First-principles data

r2SCAN gives MgRh2Cu (space group P4/mmm) an unscreened plasma energy of the conduction electrons of 5.88 eV, a lowest-energy plasmon of 15.83 eV, a −Re(ε)/Im(ε) at a wavelength of 633 nm of 0.53, a fraction of incident sunlight absorbed by an opaque specimen of 31 %, a daylight transmittance of a 10 nm film of 29 % and a spectral width of the indefinite-permittivity range of 0.00 eV.